Computed values

formula & symmetry & functional & result \\
\hline
hexagonal Sb2Te & - & r2SCAN+rVV10 & net magnetic moment μ 0.00 Bohr magnetons per atom \\
CoNi3Ge8 & Pm-3m & r2SCAN & ΔE_f -0.10 eV atom⁻¹ \\